First-principles data

Task: estimate the rev-vdW-DF2 result for the (110) surface plane of titanium manganese cobalt germanide TiMnCoGe [F-43m, #216] (thickness t = 8.1 Å) (remark: doubtful: it includes the strain energy of another functional's geometry).
Answer: surface formation energy 2.35 J/m2

Q: What does r2SCAN meta-GGA give for a (100)-oriented AlB2As3 surface [I-4m2, #119] (thickness t = 5.3 Å)?
A: The surface formation energy is 1.12 J/m2.